DFT results

At the DFT-PBEsol level, HfTa3(010) surface (Cmmm) (t_film = 4.7 Å) shows an electronic density of states near the Fermi level (within about 0.2 eV) of 1.755 states/eV per atom. According to MS2, Ga2AlP3(010) surface (Imm2) (t_film = 11.7 Å) has a calculated energy gap of 1.45 eV. According to PET-OMat-S (machine-learned potential), I at the Te position (next to 2 Bi and 1 Sb) in a sheet of BiSbTe3 (1 in every 12 substituted) has a substitution energy of -0.14 eV. According to HSE06@PBE, B1 PbSe(110) surface (t_film = 17.5 Å) has an ionization potential of 4.96 eV. According to optB88-vdW, Pb at the Al position in rock-salt AlN (1 in every 27 substituted) has a net spin magnetic moment per cell of 0.926 μ_B and a largest local spin magnetic moment μ_spin of 0.254 μ_B. According to DFT-r2SCAN, YHg (Pm-3m) has an electronic density of states near the Fermi level (within about 0.4 eV) of 0.769 states/eV per atom. At the DFT-PBE level, Ga2Al3As4Sb (R3m) shows a G_Hill of 35.35 GPa, a Hill-averaged Young's modulus of 88.52 GPa, an elastic constant C11 of 112.3 GPa, an elastic constant C12 of 39.48 GPa, an elastic constant C13 of 27.63 GPa and an elastic constant C33 of 121.7 GPa. At the DFT-PBEsol level, Ti2VN3 (I4/mmm) shows a formation energy of -1.70 eV/atom. At the SevenNet-0 (machine-learned potential) level, ilmenite-type LiTaO3(0001) surface (t_film = 4.8 Å) shows a surface formation energy of 0.26 J/m2. At the DFT-PBEsol level, a neutral O-site vacancy (site 5 of 5) in coesite (SiO2) (oxygen-rich, 24 atoms/cell) shows a ΔEf of 5.47 eV. At the rev-vdW-DF2 level, a sheet of GeCrTe3 (R-3) (2 layers) (remark: doubtful: the gap is so narrow that the bands may be inverted) shows a me* of 0.70 m0. At the AM05 level, Ti at the Zr position in C15 ZrV2 (Fd-3m) (with 12.5% titanium) (remark: doubtful) shows an electronic density of states near the Fermi level (within about 0.4 eV) of 1.726 states/eV per atom. At the HSE06@PBE level, ordered In0.5Ga0.5P(11-20) surface (P3m1) (t_film = 4.0 Å) shows a calculated Eg (direct) of 2.640 eV. Experiment gives bulk In0.5Ga0.5P (alloy, F-43m) a band gap of 1.9 eV (298 K, direct, disordered, lattice-matched to GaAs, spectroscopic ellipsometry). According to DFT-PBEsol, the (110) surface of IrMoO5 (Amm2) (4.1 Å film) has a surface formation energy of 0.78 J/m2. According to BLYP, a sheet of PtTe2 has a CBM depth below vacuum of 3.82 eV. According to DFT-PBE, a neutral Cu-on-Rh antisite defect (site 2 of 2) in CuRh2N2Cl2 (R3m) (28-atom host supercell) has an electronic density of states near the Fermi level (within about 0.4 eV) of 0.499 states/eV per atom.